Computed values

TiVGe2Si2 [F222, orthorhombic] (fixed TiNbGe2Si2 cell) was studied in r2SCAN meta-GGA, where its electrical resistivity at 300 K equals 23 μΩ·cm.